crystal & space group & case & functional & remark & result \\
\hline
clean RuAl(110) & - & F atom (bonded to 2 Al of the surface) of reacted SF6 (split into F3S (on Ru), 2 × F (on Al and Ru) and F (on Al)), 1.00 nm⁻² coverage & r2SCAN on r2SCAN+rVV10 geometries & other products may be lower & ground-state q_Bader(F) -0.90 e; QTAIM charge of F in the presence of the core hole, including the hole's charge -0.15 e; screening electrons gained by the adsorbate with the core hole (Bader count, which overstates charge transfer) 0.32 \\
hydroxylated monoclinic HfO2(-111), with 2.3 terminal OH and 2.3 bridging OH per nm² & - & F atom (bonded to C, and to Hf of the surface) of intact adsorbed CF4, coverage 0.76 per nm² & r2SCAN on r2SCAN+rVV10 geometries & - & ground-state q_Bader(F) -0.67 e; QTAIM charge of F in the presence of the core hole, including the hole's charge 0.05 e; screening electrons gained by the adsorbate with the core hole (Bader count, which overstates charge transfer) 0.07 \\
hydroxylated α-Al2O3(0001), with 15.3 bridging OH per nm² & - & F atom (bonded to Si; accepting 2 H bonds from O; one of 4 alike) of intact adsorbed SiF4, coverage 0.73 per nm² & r2SCAN on r2SCAN+rVV10 geometries & a bond of the surface opens & ground-state q_Bader(F) -0.84 e; QTAIM charge of F in the presence of the core hole, including the hole's charge -0.03 e; screening electrons gained by the adsorbate with the core hole (Bader count, which overstates charge transfer) 0.12; spread of the F 1s initial-state shifts across like atoms (highest minus lowest) 0.38 eV \\
(111)-oriented CoSi2 with a bare surface ending in the atomic planes Si, Co, Si & - & F atom (in FS; bonded to S) of reacted SF4 (split into FS (on Co and Si) and 3 × F (on Si)), 0.91 nm⁻² coverage & r2SCAN on r2SCAN+rVV10 geometries & other products may be lower & ground-state q_Bader(F) -0.65 e; QTAIM charge of F in the presence of the core hole, including the hole's charge -0.01 e; screening electrons gained by the adsorbate with the core hole (Bader count, which overstates charge transfer) 0.82 \\
bare Mo(110) & - & F atom (bonded to H, and to Mo of the surface) of intact adsorbed HF, coverage 0.89 per nm² & r2SCAN on r2SCAN+rVV10 geometries & at best metastable, as a reacted form is lower & ground-state q_Bader(F) -0.84 e; QTAIM charge of F in the presence of the core hole, including the hole's charge -0.20 e; screening electrons gained by the adsorbate with the core hole (Bader count, which overstates charge transfer) 0.66 \\
bare NiSi(010), in the setting Pnma, whose b is the shortest axis & - & F atom (in C4F5; bonded to C; F-C 1.40 Å) of reacted hexafluorobutadiene (split into C4F5 (on Ni and Si) and F (on Si)), coverage 0.89 per nm² & r2SCAN on r2SCAN+rVV10 geometries & the thin slab distorts; the surface is metastable, as it has a lower form; other products may be lower & ground-state q_Bader(F) -0.65 e; QTAIM charge of F in the presence of the core hole, including the hole's charge 0.04 e; screening electrons gained by the adsorbate with the core hole (Bader count, which overstates charge transfer) 0.59 \\
quartz (SiO2) & No. 154 & fluorine–tin complex (F(O)–Sn(Si)), charge +1, atom: F with 1 Si at 1.61 Å, part of the defect & r2SCAN & - & F Bader charge q (ground state) -0.85 e \\
clean (0001) surface of ruthenium & - & F atom (in F5Mo; bonded to Mo) of the adsorbed product of the step MoF6 → MoF5* + F*, 0.99 nm⁻² coverage & r2SCAN on r2SCAN+rVV10 geometries & the product may have lower forms & ground-state q_Bader(F) -0.58 e; QTAIM charge of F in the presence of the core hole, including the hole's charge 0.02 e; screening electrons gained by the adsorbate with the core hole (Bader count, which overstates charge transfer) 0.78 \\
clean NiAl(110) & - & F atom (in C4F4; bonded to C; F-C 1.31 Å; one of 2 alike) of reacted hexafluorobutadiene (split into 2 × F (on Al) and C4F4 (on Al and Ni)), 1.08 nm⁻² coverage & r2SCAN on r2SCAN+rVV10 geometries & other products may be lower & ground-state q_Bader(F) -0.64 e; QTAIM charge of F in the presence of the core hole, including the hole's charge 0.05 e; screening electrons gained by the adsorbate with the core hole (Bader count, which overstates charge transfer) 0.67; spread of the F 1s initial-state shifts across like atoms (highest minus lowest) 0.22 eV \\
fluorinated monoclinic ZrO2(001), with 7.5 bridging F per nm² & - & surface F atom (bonded to 2 Zr; level with the surface's top heavy atom; one of 4 alike) & r2SCAN on r2SCAN+rVV10 geometries & - & ground-state q_Bader(F) -0.75 e; QTAIM charge of F in the presence of the core hole, including the hole's charge -0.01 e \\
clean TiN(100) & - & F atom (bonded to C) of intact adsorbed CF3COOH, 0.86 nm⁻² coverage & r2SCAN on r2SCAN+rVV10 geometries & at best metastable, as a reacted form is lower & ground-state q_Bader(F) -0.66 e \\
Si(110), with one H on each top Si atom & - & F atom (bonded to Si of the surface; one of 2 alike) of reacted F2 (split into 2 × F (on Si)), coverage 0.80 per nm² & r2SCAN on r2SCAN+rVV10 geometries & other products may be lower & ground-state q_Bader(F) -0.85 e; QTAIM charge of F in the presence of the core hole, including the hole's charge -0.04 e; screening electrons gained by the adsorbate with the core hole (Bader count, which overstates charge transfer) 0.17; spread of the F 1s initial-state shifts across like atoms (highest minus lowest) 0.15 eV \\
Co & Fm-3m & F migration by the interstitial mechanism, ferromagnetic, at the highest saddle for diffusion in three dimensions, F next to 7 Co & RPBE & - & net Bader charge of fluorine -0.74 e; volume of the F atom's Bader basin 8.0 Å³; F magnetic moment 0.12 Bohr magnetons; net magnetic moment change vs. the perfect lattice 0.1 Bohr magnetons \\
diamond-cubic Ge & - & phosphorus–fluorine complex (P(Ge)–F(i)), at the measured lattice, charge 0, atom: F with 4 Ge at 2.06 to 2.52 Å, part of the defect & r2SCAN & - & F Bader charge q (ground state) -0.83 e \\
4H-SiC & - & chlorine–fluorine complex (Cl(C)–F(i)), 4H polytype, charge +2, on the C site with 4 Si at 1.89 Å, atom: F with 3 Si at 1.82 to 2.16 Å, 1 Cl at 2.25 Å and 4 C at 2.31 to 2.35 Å, part of the defect & r2SCAN & - & F Bader charge q (ground state) -0.96 e \\
clean c-TaN(100) with a distorted structure & - & F atom (bonded to Mo; 3.4 Å above the adsorbate-free surface's top heavy atom) of intact adsorbed MoF6, 0.65 nm⁻² coverage & r2SCAN on r2SCAN+rVV10 geometries & the thin slab distorts; the surface is metastable, as it has a lower form; at best metastable, as a reacted form is lower & ground-state q_Bader(F) -0.63 e; QTAIM charge of F in the presence of the core hole, including the hole's charge 0.02 e; screening electrons gained by the adsorbate with the core hole (Bader count, which overstates charge transfer) 0.76 \\